Compound; Case; Method; Remark; Result
aqueous cleavage of the Si-O bond of Si(CH3)3-OSi(OH)3 (a cluster model of a silylated oxide or low-k film) by HO2⁻ (keeping its O-O bond); extra explicit waters: 3, etchant: 1 M, mechanism: associative; r2SCAN-D4/SMD//B3LYP-D4; "this method missed its lab check; the change with temperature is unreliable"; lg(k/s⁻¹) per bond from Eyring theory at 80 °C and c(etchant) = 1 mol/L 0.6
aqueous cleavage of the Ti-N bond of Ti(OOH)(OH)2-NHTi(OH)3 (a cluster model of titanium nitride in peroxide) by HF2⁻; explicit solvation by 3 further H2O, 1 mol dm⁻³ etchant, mechanism in which the metal first coordinates the new ligand; ωB97M-V/C-PCM//B3LYP-D4; "this method missed its lab check; the change with temperature is unreliable; the metal has fewer neighbors than in many solids, so may react far more easily than its film; the metal may hold too few waters; ωB97M-V's barriers on metals are below measured ones; forms with a further bridge, which can be much lower, were left out"; lg(k/s⁻¹) per bond from Eyring theory at 80 °C and c(etchant) = 1 mol/L 8.0
aqueous cleavage of the Si-O bond of Si(OH)2-O in the ring Si(OH)2O(SiH2O)4 (a cluster model of SiO2) by water (helped by H3PO4); extra explicit waters: 3, etchant: 1 M, mechanism: associative; r2SCAN-D4/SMD//B3LYP-D4; "this method missed its lab check; the change with temperature is unreliable"; "lg(k/s⁻¹) per bond from Eyring theory at 80 °C and c(etchant) = 1 mol/L -1.1; lg(k/s⁻¹) per bond from Eyring theory at 160 °C and c(etchant) = 1 mol/L -0.6"
Si–O bond-breaking reaction in acid hydrolysis of SiGe oxide with H3O⁺(aq), modeled by the SiF3-OGe(OH)3 cluster; extra explicit waters: 3, etchant: 1 M, mechanism: associative; r2SCAN-D4/SMD//B3LYP-D4; "this method missed its lab check; the change with temperature is unreliable; probably too high, as the hydronium must stay beside the bond"; "lg(k/s⁻¹) per bond from Eyring theory at 80 °C and c(etchant) = 1 mol/L 2.9; lg(k/s⁻¹) per bond from Eyring theory at 160 °C and c(etchant) = 1 mol/L 2.6"